First-principles data

## Al at the Σ9 (111)/(-1-15)[1-10] asymmetric tilt grain boundary in fcc Cu, 1.0 solute atoms per nm²
RPBE results
remark: the same calculation in r2SCAN missed its lab check; a lower structure may exist
lowest segregation energy E_seg,min with respect to the most stable solute site in bulk Cu (negative if bound): -0.09 eV